Computed values

InGaZnO₄ with an amorphous structure, In atom (bonded to 6 O; 3.57 Å from the defect) at interstitial H (charge +1; as a hydroxyl; nearest metals Zn at 2.4 Å, Ga at 2.5 Å, In at 2.8 Å, In at 2.9 Å and Zn at 2.9 Å); HSE06 on r2SCAN geometries (remark: such values missed their lab check, which had only other elements; a learned potential made the glass; includes a lasting rearrangement of the glass); quadrupole coupling C_Q of ¹¹⁵In: 120 MHz
amorphous In-Ga-Zn oxide (In:Ga:Zn = 2:1:1), In atom (bonded to 5 O; 2.79 Å from the defect) at interstitial H (charge -1; as a hydroxyl; nearest metals Zn at 2.5 Å, Zn at 2.6 Å, In at 2.6 Å, In at 2.8 Å and Ga at 2.8 Å); HSE06 on r2SCAN geometries (remark: such values missed their lab check, which had only other elements; a learned potential made the glass; metals trap two of the electrons, and in HSE06 such forms are almost never as stable as charge +1; includes a lasting rearrangement of the glass); quadrupole coupling C_Q of ¹¹⁵In: 264 MHz
amorphous multicomponent oxide with In, Ga and Zn cations in a mole ratio of 1:3:2, In atom (bonded to 6 O; 2.70 Å from the defect) at an O vacancy holding two H (charge +2; as one H on metal and a hydroxyl; the missing O was bonded to 2 Ga and 1 Zn; nearest metals Ga at 1.7 Å, Zn at 1.9 Å, Ga at 2.5 Å, Ga at 3.1 Å and In at 3.5 Å); HSE06 on r2SCAN geometries (remark: such values missed their lab check, which had only other elements; a learned potential made the glass); quadrupole coupling C_Q of ¹¹⁵In: 282 MHz
amorphous multicomponent oxide with In, Ga and Zn cations in a mole ratio of 2:2:1, In atom (bonded to 6 O at 2.12 to 2.48 Å), quenched, defect-free, sample ID 5; HSE06 on r2SCAN geometries (remark: such values missed their lab check, which had only other elements; a learned potential made the glass); quadrupole coupling C_Q of ¹¹⁵In: -201 MHz
indium gallium oxide (amorphous, 3 In per 1 Ga), In atom (bonded to 5 O; to 6 O without the defect; 3.69 Å from the defect) at an O vacancy (charge 0; the missing O was bonded to 2 In and 1 Ga; nearest metals Ga at 1.6 Å, In at 2.2 Å, In at 2.6 Å, Ga at 3.0 Å and In at 3.6 Å); HSE06 on r2SCAN geometries (remark: such values missed their lab check, which had only other elements; a learned potential made the glass); quadrupole coupling C_Q of ¹¹⁵In: 308 MHz
amorphous multicomponent oxide with In, Ga and Zn cations in a mole ratio of 4:2:3, In atom (bonded to 6 O at 2.14 to 2.28 Å), quenched, defect-free, sample ID 2; r²SCAN (remark: such values missed their lab check, which had only other elements; a learned potential made the glass); quadrupole coupling C_Q of ¹¹⁵In: 89 MHz; field-gradient asymmetry η: 0.73
amorphous multicomponent oxide with In, Ga and Zn cations in a mole ratio of 10:1:1, In atom (bonded to 5 O at 2.04 to 2.38 Å), quenched, defect-free, sample ID 4; r²SCAN (remark: such values missed their lab check, which had only other elements; a learned potential made the glass); quadrupole coupling C_Q of ¹¹⁵In: -308 MHz; field-gradient asymmetry η: 0.73
amorphous multicomponent oxide with In, Ga and Zn cations in a mole ratio of 1:3:6, In atom (bonded to 5 O; 3.58 Å from the defect) at an O vacancy holding one H (charge +1; as H on metal; the missing O was bonded to 1 Ga and 2 Zn; nearest metals Ga at 1.8 Å, Zn at 1.9 Å, Zn at 2.3 Å, Zn at 2.6 Å and Ga at 3.3 Å); HSE06 on r2SCAN geometries (remark: such values missed their lab check, which had only other elements; a learned potential made the glass); quadrupole coupling C_Q of ¹¹⁵In: 216 MHz
amorphous multicomponent oxide with In, Ga and Zn cations in a mole ratio of 5:1:6, In atom (bonded to 6 O; 2.71 Å from the defect) at interstitial H (charge +1; as a hydroxyl; nearest metals Zn at 2.3 Å, Zn at 2.5 Å, In at 2.5 Å, In at 2.7 Å and In at 2.9 Å); HSE06 on r2SCAN geometries (remark: such values missed their lab check, which had only other elements; a learned potential made the glass); quadrupole coupling C_Q of ¹¹⁵In: 167 MHz
In₂O₃ with an amorphous structure, In atom (bonded to 4 O and 1 H; to 5 O without the defect; 2.03 Å from the defect) at interstitial H (charge -1; as H on metal; nearest metals In at 2.0 Å, In at 2.0 Å, In at 2.6 Å, In at 2.8 Å and In at 3.4 Å); r²SCAN (remark: such values missed their lab check, which had only other elements; a learned potential made the glass; usually not the lowest form at this charge); quadrupole coupling C_Q of ¹¹⁵In: 203 MHz; field-gradient asymmetry η: 0.34
amorphous multicomponent oxide with In, Ga and Zn cations in a mole ratio of 4:1:1, In atom (with a share of the trapped electrons; neighbours O at 2.22, 2.26, 2.30, 2.34 and 2.35 Å; nearest metal Zn at 2.60 Å; 2.82 Å from the defect) at interstitial H (charge -1; as a hydroxyl; nearest metals Zn at 2.5 Å, In at 2.8 Å, In at 2.8 Å, Ga at 3.0 Å and Ga at 3.1 Å); HSE06 on r2SCAN geometries (remark: such values missed their lab check, which had only other elements; a learned potential made the glass; it may ionize in a larger cell; metals trap two of the electrons, and in HSE06 such forms are almost never as stable as charge +1); quadrupole coupling C_Q of ¹¹⁵In: -294 MHz; field-gradient asymmetry η: 0.70
indium gallium oxide (amorphous, 1 In per 1 Ga), In atom (bonded to 4 O and 1 H; to 5 O without the defect; 1.98 Å from the defect) at interstitial H (charge -1; as H on metal; nearest metals Ga at 1.8 Å, In at 2.0 Å, In at 2.7 Å, In at 3.1 Å and In at 3.4 Å); r²SCAN (remark: such values missed their lab check, which had only other elements; a learned potential made the glass; usually not the lowest form at this charge; includes a lasting rearrangement of the glass); quadrupole coupling C_Q of ¹¹⁵In: -279 MHz; field-gradient asymmetry η: 0.73